DFT results

Within HISS, interstitial H near the Al<sub>2</sub>O<sub>3</sub>/GaN(0001) interface (3.7 Å into the amorphous Al2O3 from interface 1, the Ga face, (0001), of GaN against Al2O3, bonded to 1 O at charge +1, bonded to 1 Al at charge -1) (remark: one site in one model; its depth differs with its charge; the same calculation in HSE06 missed its lab check) is found to have a Fermi level position above the GaN VBM where the stable charge state changes between +1 and -1 of 3.25 eV. a •N≡Ga3 center near the interface of SiO<sub>2</sub> on GaN(1-100) (1.0 Å into the GaN from interface 1) was studied in r2SCAN (remark: one site in one model; the same calculation in HSE06 failed its lab check on Si and SiC), where its Fermi level position above the GaN VBM where the stable charge state changes between 0 and -1 equals 0.88 eV. a near-interface H_i at the GaN(0001)/pseudomorphic Al<sub>0.5</sub>Ga<sub>0.5</sub>N interface (2.4 Å into the Al0.5Ga0.5N from interface 1, the Ga face, (0001), of GaN against Al0.5Ga0.5N, bonded to 1 N at charge +1, bonded to 2 Al + 1 Ga at charge -1) was studied in HISS (remark: one site in one model; its depth differs with its charge; the same calculation in HSE06 missed its lab check), where its Fermi level position above the GaN VBM where the stable charge state changes between +1 and -1 equals 3.26 eV. Within r2SCAN, a near-interface H_i at the GaN(0001)/pseudomorphic Al<sub>0.25</sub>Ga<sub>0.75</sub>N interface (2.5 Å into the Al0.25Ga0.75N from interface 1, the Ga face, (0001), of GaN against Al0.25Ga0.75N, bonded to 1 N at charge +1, bonded to 3 Ga at charge -1) (remark: one site in one model; the same calculation in HSE06 missed its lab check) is found to have a Fermi level position above the GaN VBM where the stable charge state changes between +1 and -1 of 2.12 eV. Within HISS, an N dangling bond (backed by three Ga) near the interface of Al2SiO5 on GaN(0001) (1.3 Å into the GaN from interface 2, the N face, (000-1), of GaN against Al2SiO5) (remark: one site in one model; the same calculation in HSE06 failed its lab check on Si and SiC) is found to have a Fermi level position above the GaN VBM where the stable charge state changes between 0 and -1 of 1.78 eV. Within TASK, interstitial H near Si<sub>3</sub>N<sub>4</sub> on polar GaN faces (1.8 Å into the amorphous Si3N4 from interface 2, the N face, (000-1), of GaN against Si3N4, bonded to 1 N at charge +1, bonded to 1 Si at charge -1) (remark: one site in one model; one charge is only metastable; the H stays a proton, with its electrons on the stack's own atoms; the same calculation in HSE06 missed its lab check) is found to have a Fermi level position above the GaN VBM where the stable charge state changes between +1 and 0 of 3.58 eV.